Computed values

compound; system; theory; remark; result
Si-Si bond cleavage in Si(OH)3-SiH3 (a cluster model of silicon) by HF in aqueous solution; 1 further explicit water, etchant at 1 mol/L, an alternative to the lowest path found, associative path; ωB97M-V/C-PCM//B3LYP-D4; this method missed its lab check; Gibbs energy barrier at 25 °C (largest rise from the reactants or any minimum reached first) 114.8 kJ/mol
oxidation of the Si–H bond in the silicon cluster model Si(SiH3)3–H by aqueous HOCl; one-step oxidation, [etchant] = 1 M, 3 extra explicit H2O; r2SCAN-D4/SMD//B3LYP-D4; "this method missed its lab check; B3LYP-D4 and ωB97M-V disagree, so the saddle may be misplaced"; "Gibbs energy barrier at 25 °C (largest rise from the reactants or any minimum reached first) 79.5 kJ/mol; log10 of the Eyring rate per bond in s⁻¹ (25 °C, 1 mol/L of etchant) -1.1"
aqueous cleavage of the Si-C bond of Si(OH)3-CH=CH2 (a cluster model of a low-k film, as made or after a plasma) by water; alt. to lowest path found, direct mechanism with no adduct intermediate, pure H₂O, 3 additional explicit H₂O; PBE0-D3(BJ)/SMD//B3LYP-D4; this method missed its lab check; Gibbs energy barrier at 25 °C (largest rise from the reactants or any minimum reached first) 157.3 kJ/mol
aqueous cleavage of the Si-N bond of Si(NH2)2-NH in the ring Si(NH2)2NH(SiH2NH)2 (a cluster model of silicon nitride) by HF with H3O⁺; associative mechanism, not the lowest pathway located, 3 additional explicit waters, preformed etchant complex at 1 mol/L; ωB97M-V/SMD//B3LYP-D4; "this method missed its lab check; ωB97M-V's Si-N barriers are far below those from measured etch rates"; Gibbs energy barrier at 25 °C (largest rise from the reactants or any minimum reached first) 38.9 kJ/mol
rupture of the Si–N linkage of Si(NH2)2F–NH2 (a molecular model of silicon nitride) on reaction with the F⁻ ion in water; plus 3 explicit H2O, etchant conc. 1 M, proceeding associatively on a path other than the lowest found; PBE0-D3(BJ)/SMD//B3LYP-D4; "this method missed its lab check; ωB97M-V's Si-N barriers are far below those from measured etch rates"; Gibbs energy barrier at 25 °C (largest rise from the reactants or any minimum reached first) 89.3 kJ/mol
the aqueous cleavage of the Si-O bond of SiF3-OPO(OH)2 (a cluster model of phosphosilicate glass) by water; 3 further explicit waters, in pure water, associative path; LC-ωPBE-D3(BJ)/SMD//B3LYP-D4; this method missed its lab check; "Gibbs energy barrier at 25 °C (largest rise from the reactants or any minimum reached first) 24.1 kJ/mol; log10 of the Eyring rate per bond in s⁻¹ (25 °C, in pure water) 8.6"
the aqueous cleavage of the Si-Si bond of SiH2(SiH3)-SiH3 (a cluster model of silicon) by HF with H3O⁺; 3 further explicit waters, etchant at 1 mol/L, its parts already together, direct path with no adduct; ωB97M-V/SMD//B3LYP-D4; this method missed its lab check; "Gibbs energy barrier at 25 °C (largest rise from the reactants or any minimum reached first) 137.2 kJ/mol; log10 of the Eyring rate per bond in s⁻¹ (25 °C, 1 mol/L of preassociated etchant) -11.2"
hydrolysis of the Si–N bond in the silicon nitride cluster model SiH(OH)2-NHSiH3 by water in aqueous solution; pure water, 3 explicit water molecules added, direct reaction, no adduct formed; r2SCAN-D4/SMD//B3LYP-D4; "this method missed its lab check; ωB97M-V's Si-N barriers are far below those from measured etch rates"; "Gibbs energy barrier at 25 °C (largest rise from the reactants or any minimum reached first) 70.7 kJ/mol; log10 of the Eyring rate per bond in s⁻¹ (25 °C, in pure water) 0.4"
the aqueous cleavage of the Ti-O bond of Ti(OH)3-OSi(OH)3 (a cluster model of a silicate of Ti) by HF; 3 further explicit waters, etchant at 1 mol/L, a path on which the metal first binds the new group; r2SCAN-D4/SMD//B3LYP-D4; "this method missed its lab check; the metal has fewer neighbors than in many solids, so may react far more easily than its film; the metal may hold too few waters; ωB97M-V's barriers on metals are below measured ones; forms with a further bridge, which can be much lower, were left out"; "Gibbs energy barrier at 25 °C (largest rise from the reactants or any minimum reached first) 34.8 kJ/mol; log10 of the Eyring rate per bond in s⁻¹ (25 °C, 1 mol/L of etchant) 6.7"
H3PO4-mediated Si–O bond scission in the SiO2 model cluster Si(OH)F2-OSiH3 in water; with 3 extra explicit water molecules and 1 M etchant, via an associative route; r2SCAN-D4/SMD//B3LYP-D4; this method missed its lab check; "Gibbs energy barrier at 25 °C (largest rise from the reactants or any minimum reached first) 44.2 kJ/mol; log10 of the Eyring rate per bond in s⁻¹ (25 °C, 1 mol/L of etchant) 5.1"
aqueous cleavage of the In-O bond of [In(OH)3-OSi(OH)3]⁻ (a cluster model of a silicate of In) by H2O2 (keeping its O-O bond); 3 addl. explicit H2O, 1 M etchant, alt. path (not lowest found), ligand association at the metal first; LC-ωPBE-D3(BJ)/SMD//B3LYP-D4; "this method missed its lab check; the metal has fewer neighbors than in many solids, so may react far more easily than its film; the metal may hold too few waters; ωB97M-V's barriers on metals are below measured ones; forms with a further bridge, which can be much lower, were left out"; Gibbs energy barrier at 25 °C (largest rise from the reactants or any minimum reached first) 41.1 kJ/mol
aqueous cleavage of the Si-H bond of SiH-H on an edge of a ten-atom cage cut from silicon and capped with H, as on a (100) face (a cluster model of silicon) by HF2⁻; with 3 extra explicit water molecules and 1 M etchant, via an associative route; ωB97M-V/SMD//B3LYP-D4; "this method missed its lab check; a structure keeps a stray imaginary mode; the vibrations don't confirm a saddle; B3LYP-D4 and ωB97M-V disagree, so the saddle may be misplaced"; "Gibbs energy barrier at 25 °C (largest rise from the reactants or any minimum reached first) 96.2 kJ/mol; log10 of the Eyring rate per bond in s⁻¹ (25 °C, 1 mol/L of etchant) -4.1; log10 of the second-order Eyring rate constant per bond in L mol⁻¹ s⁻¹ (25 °C, dilute limit) -4.1"
aqueous cleavage of the Al-O bond of [C2H8AlO8]⁺ (SMILES O=C1[O][Al+:1](<-[OH2])(<-[OH2])(<-[OH2])(<-[OH2:2])[O]C1=O, between its mapped atoms) by water; aqua ligand exchange, in pure water, 3 extra water molecules treated explicitly; ωB97M-V/C-PCM//B3LYP-D4; "this method missed its lab check; ωB97M-V's barriers on metals are below measured ones"; "Gibbs energy barrier at 25 °C (largest rise from the reactants or any minimum reached first) 36.9 kJ/mol; log10 of the Eyring rate per bond in s⁻¹ (25 °C, in pure water) 6.3"
aqueous-phase reaction of OH⁻ with Si(OH)3-SiH3 (Si cluster model) that breaks the Si-Si bond; plus 6 explicit H2O, etchant conc. 1 M, proceeding associatively on a path other than the lowest found; ωB97M-V/C-PCM//B3LYP-D4; this method missed its lab check; Gibbs energy barrier at 25 °C (largest rise from the reactants or any minimum reached first) 52.8 kJ/mol
breaking of the Si-C bond in a cluster model of SiC or SiCO, SiF3-CH(SiH3)2, through acid hydrolysis with H3O⁺ in water; with 3 extra explicit water molecules and 1 M etchant, via an associative route; ωB97M-V/SMD//B3LYP-D4; "this method missed its lab check; probably too high, as the hydronium must stay beside the bond"; "Gibbs energy barrier at 25 °C (largest rise from the reactants or any minimum reached first) 187.0 kJ/mol; log10 of the Eyring rate per bond in s⁻¹ (25 °C, 1 mol/L of etchant) -20.0; log10 of the second-order Eyring rate constant per bond in L mol⁻¹ s⁻¹ (25 °C, dilute limit) -20.0"
the aqueous cleavage of the Si-O bond of Si(OH)F2-OSiH3 (a cluster model of SiO2) by H2F3⁻; 3 further explicit waters, etchant at 1 mol/L, an alternative to the lowest path found, associative path; PBE0-D3(BJ)/SMD//B3LYP-D4; this method missed its lab check; Gibbs energy barrier at 25 °C (largest rise from the reactants or any minimum reached first) 29.5 kJ/mol
the aqueous cleavage of the In-N bond of In(OH)2(H2O)-NH2 (a cluster model of InN) by H3PO4; 3 further explicit waters, etchant at 1 mol/L, a path on which the metal first binds the new group; ωB97M-V/C-PCM//B3LYP-D4; "this method missed its lab check; the metal has fewer neighbors than in many solids, so may react far more easily than its film; the metal may hold too few waters; ωB97M-V's barriers on metals are below measured ones"; "Gibbs energy barrier at 25 °C (largest rise from the reactants or any minimum reached first) 66.9 kJ/mol; log10 of the Eyring rate per bond in s⁻¹ (25 °C, 1 mol/L of etchant) 1.1"
aqueous cleavage of the Si-O bond of Si(CH(CH3)2)(OH)2-OSiH3 (a cluster model of a low-k film or a silane's monolayer) by HF with H3O⁺; extra explicit H2O: 3, etchant: 1 mol/L, preassociated, mechanism: associative; PBE0-D3(BJ)/SMD//B3LYP-D4; this method missed its lab check; "Gibbs energy barrier at 25 °C (largest rise from the reactants or any minimum reached first) 71.9 kJ/mol; log10 of the Eyring rate per bond in s⁻¹ (25 °C, 1 mol/L of preassociated etchant) 0.2"
the aqueous cleavage of the B-F bond of [B(OH)F2-F]⁻ by OH⁻; 3 further explicit waters, etchant at 1 mol/L, an alternative to the lowest path found, direct path with no adduct; ωB97M-V/C-PCM//B3LYP-D4; "this method missed its lab check; continuum solvation is poor at so high a charge"; Gibbs energy barrier at 25 °C (largest rise from the reactants or any minimum reached first) 140.7 kJ/mol
Si-O bond breaking by H2F3⁻(aq) in SiO2 modeled as a Si(OH)3-OSiH3 cluster; plus 3 explicit H2O, etchant conc. 1 M, proceeding associatively on a path other than the lowest found; ωB97M-V/SMD//B3LYP-D4; this method missed its lab check; Gibbs energy barrier at 25 °C (largest rise from the reactants or any minimum reached first) 48.8 kJ/mol
H3PO4-assisted hydrolysis of the Ge–Si bond in the SiGe cluster model Ge(SiH3)(OH)2-SiH3 in aqueous solution; 3 additional explicit water molecules, 1 M etchant, direct pathway without adduct formation; PBE0-D3(BJ)/SMD//B3LYP-D4; "this method missed its lab check; a lower path may exist; ωB97M-V's barriers for Ge and SiGe are far above those from measured etch rates"; "Gibbs energy barrier at 25 °C (largest rise from the reactants or any minimum reached first) 167.4 kJ/mol; log10 of the Eyring rate per bond in s⁻¹ (25 °C, 1 mol/L of etchant) -16.5"
the aqueous cleavage of the Si-Cl bond of SiCl(OH)2-Cl by OH⁻; 3 further explicit waters, etchant at 1 mol/L, an alternative to the lowest path found, associative path; PBE0-D3(BJ)/SMD//B3LYP-D4; this method missed its lab check; Gibbs energy barrier at 25 °C (largest rise from the reactants or any minimum reached first) 57.8 kJ/mol
the aqueous cleavage of the Si-O bond of Si(OSiH3)F2-OSiH3 (a cluster model of SiO2) by NH2OH (by its O); 3 further explicit waters, etchant at 1 mol/L, associative path; LC-ωPBE-D3(BJ)/SMD//B3LYP-D4; this method missed its lab check; "Gibbs energy barrier at 25 °C (largest rise from the reactants or any minimum reached first, even off the path) 46.5 kJ/mol; log10 of the Eyring rate per bond in s⁻¹ (25 °C, 1 mol/L of etchant) 4.7"
the aqueous oxidation of the Ge-Si bond of GeH(SiH3)2-SiH3 (a cluster model of SiGe) by HO2⁻; 3 further explicit waters, etchant at 1 mol/L, an alternative to the lowest path found, multistep oxidation; ωB97M-V/SMD//B3LYP-D4; "this method missed its lab check; ωB97M-V's barriers for Ge and SiGe are far above those from measured etch rates"; Gibbs energy barrier at 25 °C (largest rise from the reactants or any minimum reached first) 45.8 kJ/mol